- CdInGaSnAs4 (space group I-4): rev-vdW-DF2 bulk modulus 51 GPa
- Al4PNSb2 (space group P-4m2): LDA bulk modulus 78 GPa
- MgHgS2 (space group R3m): N12 bulk modulus 57 GPa
- Al4SbPBi2 (space group I-4): MACE-MPA-0 (machine-learned potential) bulk modulus 53 GPa
- Mg2YAg3 (space group P4/mmm): HSE06 bulk modulus 61 GPa
- Ga2Al4InP7 (space group Cm): PET-OMat-S (machine-learned potential) bulk modulus 77 GPa
- ordered GaP0.8As0.2 (space group Imm2): PET-OMAD-S (machine-learned potential) bulk modulus 75 GPa
- K2Zn2STe2 (space group C2/m): PET-OMAD-S (machine-learned potential) bulk modulus 26 GPa
- CrGaNb2O8 (space group C2/m): PBEsol bulk modulus 88 GPa
- Ca2OPo (space group P4/nmm): LDA bulk modulus 62 GPa
- CsK3BeBi2 (space group R3m): PBEsol bulk modulus 12 GPa
- Cu4Hg2SiGeS8 (space group Pm): PET-OMAD-S (machine-learned potential) bulk modulus 78 GPa